Simulation summary

* PtPd$_5$ in C2/m: EAM (force field) K$_0$ 208 GPa
* VMnFeCo in F$\bar{4}$3m: SevenNet-l3i5 (machine-learned potential) K$_0$ 149 GPa
* WMoIrAg in Pmma: PBEsol K$_0$ 277 GPa
* CoPd$_4$Ni$_4$ in I4/mmm: PET-OMat-S (machine-learned potential) K$_0$ 172 GPa
* Pd$_4$Au$_3$Al in I4/mmm: EAM (force field) (remark: doubtful: it relaxed to a cell whose proportions differ from the given one's by over 8%) K$_0$ 161 GPa
* NaLi$_5$Te$_2$F$_2$ in I4/mmm: HSE06 K$_0$ 41 GPa
* Cs$_2$Rh$_2$SeS$_3$ in Cm: PBEsol K$_0$ 67 GPa
* Zn$_2$Ge$_2$Sb$_3$P in C2: PBEsol K$_0$ 58 GPa